Simulation summary

We ran r2SCAN+rVV10 on the etch step (*O)2SiF2 + HCl(g) + NH3(g) → (*O)SiClF2 + *OH + NH3(g) (HCl breaking the Si-O back bond, with NH3 as the proton's relay; once the site has reacted with 1 HF) on a-SiO2 surface with OH coverage of 4.1 nm⁻² (at the Si atom initially bonded to two F (1.57, 1.58 Å) and two O (1.60, 1.61 Å), 1.61 Å bond cleaved, 1.45 nm² surface cell) (remark: a proton is already shared or passed in the adsorbed state; one patch of a glass that a learned potential made; one site of one small amorphous model; the saddle covers only a later part of the step; the surface is metastable, as it has a lower form) and found that its zero-point contribution to the activation barrier measured from the adsorbed reactant is -0.08 eV.